second intermediate in the aqueous cleavage of the Si-H bond of Si(CH3)3-H (a cluster model of hydrogen-rich SiC or SiCO) by F⁻, 3 further explicit waters, etchant at 1 mol/L, associative path; at this point: with the bond broken and a new group on the center / B3LYP-D4/C-PCM / r(Si–H_leaving): 5.119 Å / new-bond length d(Si–F): 1.668 Å / angle of the new bond relative to the bond to the leaving group: 43 deg
gas-phase reaction SiH2I2 + PH3 → PH2SiHI2 + H2 / ωB97X-D3(BJ) / R_Si–H (reacting bond in reactant 1): 1.48 Å / Mayer bond order (MBO) of the reactive Si–H bond in the first reactant: 0.94 / Hirshfeld partial charge on the Si atom of the first reactant: 0.24 e / reacting H-P bond distance in reactant 2: 1.42 Å / Mayer bond order of the reacting H-P bond in the second reactant: 0.98
third transition state in the aqueous oxidation of the Si-H bond of SiH(GeH3)(OH)-H (a cluster model of SiGe) by peracetic acid, 3 further explicit waters, etchant at 1 mol/L, multistep oxidation; at this point: H-O forms, Si-H breaks, O-O breaks and 3 H transfers / B3LYP-D4/C-PCM / r(Si–H_leaving): 1.586 Å / modulus of the imaginary frequency ωi: 587 cm^-1
second transition state in the aqueous cleavage of the Si-H bond of Si(SiH3)3-H (a cluster model of silicon) by F⁻, 2 further explicit waters, etchant at 1 mol/L, associative path; at this point: Si-H breaks and H transfer / B3LYP-D4/C-PCM / r(Si–H_leaving): 2.419 Å / modulus of the imaginary frequency ωi: 178 cm^-1